Computed values

We ran DFT (r2SCAN) on NbNi6Al (space group P6_3/mmc, hexagonal) and found that its ΔH_f is -0.36 eV per atom.
We ran r²SCANh on WSi2N4 (space group P-6m2, hexagonal) and found that its computed energy band gap is 2.51 eV.
When chalcopyrite BeSiSb2(110) (space group I-42d, tetragonal) is calculated with r²SCAN+rVV10, the E_surf is 0.96 J/m².
We ran r²SCAN+rVV10 on cuprite Cu2O and found that its net magnetic moment μ is 0.00 μ_B/atom.
When ordered Cd0.5Zn0.5GeAs2 (space group I-42m, tetragonal) is calculated with hybrid DFT (HSE06), the net magnetic moment μ is 0.00 μ_B/atom.
We ran band alignment (HSE06, as a correction to r²SCAN+rVV10) on W4Mo5Se6S36(0001) (space group P3, trigonal) (against: water) (remark: about 0.4 eV less on a face of like energy) and found that its HSE06 driving force for photocatalytic H₂ evolution at pH 7 is 0.56 eV.
We ran DFT (r2SCAN) on Pt3Al7(211) (space group Im-3m, cubic) and found that its E_surf is 1.43 J/m².
We ran DFT (r2SCAN) on Ni6Pd2Hg2Zn5Al2 (space group Cmmm) and found that its crystallographic density D_x is 9.87 g/cm³, its energy relative to competing phases is 44 meV atom⁻¹, its cohesive energy E_c is 3.39 eV per atom and its DOS at E_F is 0.38 per eV per atom.